Simulation summary

Task: estimate the r²SCAN result for a neutral Se vacancy in Ba2Ag2CoO2Se2 (I4/mmm) (Se-rich) (remark: Another defect let the crystal relax to a form that is 6 meV per atom lower, so the crystal is unstable at 0 K).
Answer: defect formation enthalpy ΔHf 2.41 eV

Q: What does r²SCAN give for the random-alloy phase of Pd0.492Au0.508 (Fm-3m, No. 225)?
A: The enthalpy of formation is -0.08 eV/atom.

Q: What does HSE give for the random-alloy phase of ZnSiAs1.781P0.219 (I-42d, No. 122)?
A: The calculated Eg (with SOC) is 1.71 eV and the calculated Eg bowing factor is 0.30 eV.

Q: What does r²SCAN give for one iron and one zirconium atom with their lattice sites swapped in C15 ZrFe2 (Fd-3m, No. 227) (charge: 0)?
A: The site-exchange energy for two neighboring atoms is 1.95 eV.

Q: What does r2SCAN+rVV10 give for C12H10N2O4SZn (C2/c, No. 15)?
A: The cell volume per atom is 9.9 Å^3/atom.

Q: What does r²SCAN give for the (11-21) surface of Ti3N (P6322) (ending in 2 Ti over Ti)?
A: The work function is 4.09 eV.

Q: What does HSE give for a manganese substitutional on copper (Mn_Cu) in Cu2MoSe4 (P-42m, No. 111)?
A: The (0/+1) thermodynamic transition level above the valence band edge is 0.29 eV, the (0/+1) thermodynamic transition level below the conduction band edge is 1.06 eV, the (-1/0) thermodynamic transition level above the valence band edge is 1.15 eV and the (-1/0) thermodynamic transition level below the conduction band edge is 0.20 eV.

Task: estimate the r2SCAN with HSE06 band edges result for a barium vacancy (V_Ba) in BaLa2PtO5 (P4/mbm, No. 127) (remark: further charges may be stable).
Answer: (-2/-1) thermodynamic transition level above the valence band edge 0.67 eV and (-2/-1) thermodynamic transition level below the conduction band edge 3.00 eV

Task: estimate the r2SCAN+rVV10 with HSE06 band edges result for interstitial Cl in TaI2Cl3 (P-1).
Answer: (0/+1) thermodynamic transition level above the valence band edge 1.43 eV, (0/+1) thermodynamic transition level below the conduction band edge 1.01 eV, (-1/0) thermodynamic transition level above the valence band edge 1.62 eV and (-1/0) thermodynamic transition level below the conduction band edge 0.82 eV

Task: estimate the r2SCAN+rVV10 result for GeAs4Se7(10-14) surface (P-3m1, No. 164) (terminated by Se over Se and GeAs4Se3).
Answer: azimuthally averaged tensile surface stress -0.1 N/m

Task: estimate the r²SCAN result for TiSn4O10(0 1 2) surface (P-1, No. 2) (terminated by 5 O over 5 Sn, from the bulk band edges).
Answer: ionisation energy 8.37 eV

Q: What does r²SCAN give for a dilute Si impurity in Mg2Pt (I4/mcm, No. 140) (remark: it replaces Mg)?
A: The ΔH_sol at saturation is 0.87 eV and the volume change is -5.6 Å³ per solute atom.